{"compound": "gaseous W(C6H6)(CO)3", "system": "name: (benzene)tricarbonyltungsten", "method": "G0W0@ωB97X-D3(BJ)//ωB97X-D3(BJ)", "remark": "not checked against measurements", "ionisation energy of occupied level 13, counted from the highest, degenerate levels grouped [eV]": 18.5, "ionisation energy of occupied level 14, counted from the highest, degenerate levels grouped [eV]": 20.7, "ionisation energy of occupied level 15, counted from the highest, degenerate levels grouped [eV]": 24.7, "ionisation energy of occupied level 16, counted from the highest, degenerate levels grouped [eV]": 27.5, "ionisation energy of occupied level 17, counted from the highest, degenerate levels grouped [eV]": 33.3}